Crystal; Space group; System; Method; Remark; Result
VW2Se6; #162; -; LDA; doubtful; electronic density of states near the Fermi level (within about 0.2 eV) 0.355 states/eV per atom
TaAg; #221; using the TaRu cell parameters; HSE06; -; "electronic density of states near the Fermi level (within about 0.2 eV) 0.280 states/eV per atom; average band velocity magnitude at E_F 3.938 10⁵ m/s"
Ti3Cr2N4; #12; at 4 gigapascals; r2SCAN; -; "electronic density of states near the Fermi level (within about 0.2 eV) 0.452 states/eV per atom; Hill shear modulus 173.9 GPa; modulus of elasticity (Hill average) 434.7 GPa; ν_VRH 0.250; speed of sound (longitudinal, polycrystalline) 9.451 km/s; polycrystalline shear wave velocity 5.459 km/s"
Co7Ag; #42; biaxial ε_∥ = +3%, (001) plane; r2SCAN-L; -; "electronic density of states near the Fermi level (within about 0.2 eV) 0.917 states/eV per atom; spin polarization near the Fermi level -70.14 %; max. atomic spin moment m_s 1.770 μB"
inverse perovskite Sc3InN; -; -; r2SCAN; -; electronic density of states near the Fermi level (within about 0.2 eV) 0.481 states/eV per atom
TiTa5Al2; P-4m2; on the lattice of TiMo5Al2; PBEsol; -; electronic density of states near the Fermi level (within about 0.2 eV) 1.203 states/eV per atom
PdNi2AuIn2; #65; -; r2SCAN; -; electronic density of states near the Fermi level (within about 0.2 eV) 0.582 states/eV per atom
Cu2Al3; P-3m1; +0.8% biaxial strain in the (10-10) plane; r2SCAN+D3(BJ); -; electronic density of states near the Fermi level (within about 0.2 eV) 0.223 states/eV per atom